* 4H-silicon carbide, Mg substituting for Si, at the 2a Wyckoff position with 4 C nearest neighbours, average distance 1.88 Å: DD-RSH-CAM (remark: a lower state may be missing) emission width at 300 K (electron capture at charge -1) 0.41 eV
* monoclinic hafnium oxide, Nb substituting for Hf: HSE06 (remark: this method missed its lab check on levels) emission width at 300 K (hole capture at charge 0) 0.67 eV
* YAG (Y3Al5O12) [Ia-3d], Ta on Al's site, on the 16a site with 6 O neighbours at a mean 1.92 Å: HSE06 emission width at 300 K (hole capture at charge +1) 0.77 eV
* ordered Sc$_{0.125}$Al$_{0.875}$N [Cm], Si substituting for N, alloy with ordered site occupancy, 2a crystallographic site with 4 adjacent aluminum atoms, 1.94 Å away on average: DD-RSH-CAM (remark: this method missed its lab check on levels) emission width at 300 K (hole capture at charge -1) 0.54 eV
* B-Nb2O5 [C2/c], In on Nb's site: HSE06 emission width at 300 K (electron capture at charge -1) 0.80 eV
* indium gallium zinc oxide [R3m], B substituting for Ga: HSE06 emission width at 300 K (electron capture at charge +1) 0.63 eV
* wurtzite AlN [P63mc], Li on Al's site: DD-RSH-CAM emission width at 300 K (electron capture at charge -1) 0.64 eV
* zirconia [P4$_2$/nmc], Ni at an interstitial site: HSE06 (remark: a lower state may be missing; this method missed its lab check on levels) emission width at 300 K (hole capture at charge +1) 0.73 eV
* corundum-type gallium oxide, Cr at an interstitial site: DD-RSH-CAM (remark: a lower state may be missing; this method missed its lab check on levels) emission width at 300 K (hole capture at charge +2) 0.78 eV
* PZT 50/50 [R3m], Ru at an interstitial site: HSE06 (remark: a lower state may be missing; this method missed its lab check on levels) emission width at 300 K (hole capture at charge +1) 0.48 eV
* A-type lanthanum oxide, Rh substituting for La: HSE06 emission width at 300 K (hole capture at charge -2) 0.62 eV
* h-BN [P63/mmc], Rh on B's site: HSE06 emission width at 300 K (hole capture at charge -1) 0.60 eV
* β-silicon nitride, Pt substituting for Si: HSE06 emission width at 300 K (hole capture at charge -2) 0.64 eV
* cubic aluminum arsenide, Ru substituting for Al: DD-RSH-CAM emission width at 300 K (electron capture at charge +1) 0.28 eV
* trigonal lithium niobate, Ru at an interstitial site: HSE06 (remark: a lower state may be missing; the guest may have taken a host atom's site; this method missed its lab check on levels) emission width at 300 K (hole capture at charge +3) 0.71 eV
* Al7BN8 [Cm], W on Al's site, an ordered alloy, on the 4b site with 4 N neighbours at a mean 1.90 Å: HSE06 emission width at 300 K (hole capture at charge +1) 0.71 eV
* zircon-type hafnium silicate, Mo substituting for Hf: DD-RSH-CAM emission width at 300 K (hole capture at charge -1) 0.79 eV
* alpha-alumina, vanadium substituting for Al: HSE06 (remark: this method missed its lab check on levels) emission width at 300 K (hole capture at charge -1) 0.77 eV
* gamma-indium monoselenide, Ru at an interstitial site: DD-RSH-CAM (remark: a lower state may be missing; this method missed its lab check on levels) emission width at 300 K (electron capture at charge +1) 0.28 eV
* zinc-blende ZnSe [F-43m], Fe on Zn's site: DD-RSH-CAM (remark: this method missed its lab check on levels) emission width at 300 K (electron capture at charge +1) 0.31 eV
* ordered Ga$_{0.125}$Al$_{0.875}$N [Cm], Zr substituting for Ga, atomically ordered alloy: HSE06 (remark: a lower state may be missing; this method missed its lab check on levels) emission width at 300 K (hole capture at charge 0) 0.62 eV
* B-tantalum pentoxide, Pb substituting for Ta: DD-RSH-CAM (remark: this method missed its lab check on levels) emission width at 300 K (electron capture at charge 0) 0.78 eV
* anatase (titanium dioxide), Cl substituting for O: DD-RSH-CAM (remark: this method missed its lab check on levels) emission width at 300 K (hole capture at charge 0) 0.71 eV
* rhombohedral barium titanate, Cr at an interstitial site: DD-RSH-CAM (remark: a lower state may be missing; this method missed its lab check on levels) emission width at 300 K (electron capture at charge +3) 0.72 eV
* α-aluminum fluoride, Cu at an interstitial site: DD-RSH-CAM (remark: a lower state may be missing; this method missed its lab check on levels) emission width at 300 K (electron capture at charge +2) 0.93 eV
* CuAu-I Ga$_{0.5}$Al$_{0.5}$As, Ti substituting for Ga, atomically ordered alloy: HSE06 (remark: this method missed its lab check on levels) emission width at 300 K (electron capture at charge +1) 0.22 eV
* tetragonal lead titanate, Mg at an interstitial site: HSE06 (remark: a lower state may be missing; this method missed its lab check on levels) emission width at 300 K (hole capture at charge +1) 0.65 eV
* cubic Sc2O3 [Ia-3], W on Sc's site, on the 8a site with 6 O neighbours at a mean 2.12 Å: DD-RSH-CAM emission width at 300 K (electron capture at charge +3) 0.78 eV
* orthorhombic germanium selenide, Ru substituting for Ge: HSE06 (remark: a charge may not be stable) emission width at 300 K (hole capture at charge -1) 0.35 eV
* α-quartz GeO2 [P3121], In on Ge's site: DD-RSH-CAM (remark: this method missed its lab check on levels) emission width at 300 K (electron capture at charge 0) 0.83 eV
* tausonite (strontium titanate), Cr substituting for Ti: DD-RSH-CAM (remark: this method missed its lab check on levels) emission width at 300 K (electron capture at charge 0) 0.78 eV
* zinc-blende gallium phosphide [F$\bar{4}$3m], B substituting for P: HSE06 (remark: may be too deep) emission width at 300 K (electron capture at charge -1) 0.30 eV